Computed values

Mg2WPd9 [P4/mmm, #123], Al_Mg center, 1/8 substitution by r2SCAN => unit-cell parameter a 3.898 angstrom, lattice parameter c 11.88 angstrom, average distance from the impurity site to the 12 nearest atoms 2.768 angstrom, change in cell volume per atom -0.341 %